First-principles data

AlTaO4 (space group Cm, no. 8), Cm chemical order, 50% hetero-pairs by PBE (remark: doubtful: it includes the strain energy of another functional's geometry) -> ΔE vs. Cmc21 order -25.98 meV per atom